DFT results

At the HSE06-D3(BJ)//r²SCAN+rVV10 level, the reaction Ru(C6H6)* + H2 → RuH(C6H6·H)* on hydroxylated monoclinic ZrO2(-111), with 4.5 bridging OH per nm², carrying the product of Ru(C6H6)(chd) → Ru(C6H6)* + chd (1.33 nm² periodic slab model) (remark: not checked against measurements; the path runs on past a lower product) shows a reaction energy from the separated reactants to the adsorbed products of -0.23 eV. According to transition-state theory on r²SCAN+rVV10, the reaction HfCp(NMe2)3 → C11H22HfN3* + H* (by C-H scission; HfCp(NMe2)3 = (cyclopentadienyl)tris(dimethylamido)hafnium) at a full inhibitor layer of butanoic acid (bound by nPrCOOH → C4H7O2* + ½ H2; 6.1 per nm²), less one molecule per cell, on clean Cu(111) (1.48 nm² periodic slab, gas held at 10 Pa) (remark: not checked against measurements; a higher saddle may lie on the way; an unconfirmed saddle; the inhibitors move aside, over an unknown barrier; with estimated vibrations) has an Arrhenius activation energy of the reaction from the adsorbed state at 250 °C of 2.55 eV, a log₁₀ of the Arrhenius prefactor for the surface reaction starting from the adsorbed state, in s⁻¹, at 250 °C of 12.7, a log10 of the rate constant from the adsorbed state in s⁻¹ at 250 °C of -11.8 and a log10 γ (γ = reaction probability per collision) at 250 °C of -26.2.